Simulation summary

1. GeSi2 in P-3m1, +1.2% uniaxial strain along [1-100]: PBEsol (remark: without LO-TO splitting) highest zone-center phonon frequency 487 cm-1
2. L12 Ni3Ge, with the lattice vectors of Ni3Si: PBE (remark: without LO-TO splitting) highest zone-center phonon frequency 319 cm-1
3. InSc2Y2N5 in R3m: PET-OMAD-S (machine-learned potential) (remark: without LO-TO splitting) highest zone-center phonon frequency 604 cm-1
4. Co6WTi in P-6m2: PET-OMat-S (machine-learned potential) (remark: without LO-TO splitting) highest zone-center phonon frequency 287 cm-1